Calculated properties

Formula; Space group; Functional; Remark; Result
CuSrPS4; I-4; r2SCAN+rVV10; -; "electron mass (in the ab plane) 2.4 m_e; electron mass (along c) 2.3 m_e"
AgTi4Se8; R-3m; DFT (r2SCAN); metallic, and in good metals electrons carry most of the heat; "bulk over shear modulus 2.40; longitudinal sound speed 3.42 km/s; transverse sound speed 1.77 km/s; mean sound speed 1.98 km/s; Debye temperature 206 K; minimum lattice thermal conductivity 0.47 W/(m K)"
Ag5SiTe6; C2/m; r2SCAN+rVV10; -; "reflectance (450 nm) 34 %; reflectance (550 nm) 33 %; reflectance (633 nm) 43 %; reflectance (650 nm) 45 %"
CH3ClN4O4; P21/c; r2SCAN+rVV10; -; distance to the next valence band 0.00 eV
Zr6O2N; Pnnm; DFT (r2SCAN); -; resistivity times mean free path along worst axis 31.7 ×10⁻¹⁶ Ω m²
La3ScIn2 intermetallic; Cmmm; DFT (r2SCAN); -; "nearest neighbours (La–In) 3.27 Å; nearest neighbours (La–La) 3.37 Å; nearest neighbours (La–Sc) 3.40 Å"
K4AuI3 (potassium gold iodide); Cmmm; r2SCAN+rVV10; -; "hole mass (along c) 1.8 m_e; hole mass (along b) 7.4 m_e; hole mass (along a) 12 m_e"
V8W3Al intermetallic; R3m; DFT (r2SCAN); -; "elastic constant (C11) 316 GPa; elastic constant (C12) 191 GPa; elastic constant (C13) 154 GPa; elastic constant (C33) 324 GPa; elastic constant (C44) 79.4 GPa; elastic constant (C14) -3.4 GPa"
Tl2VF6 (thallium vanadium fluoride); Immm; r2SCAN+U; -; site moments (V) 0.79 μB
ScCo4Sn2Ge4 (scandium cobalt tin germanide); I-42m; DFT (r2SCAN); -; states at the Fermi level 0.44 per eV per atom
ReCs2I2Br4; I4/mmm; r2SCAN+rVV10; -; volume 36.1 Å³ per atom
CsMoBr6 (cesium molybdenum bromide); C2/c; r2SCAN+U+rVV10; -; elastic constant (C46) 1.0 GPa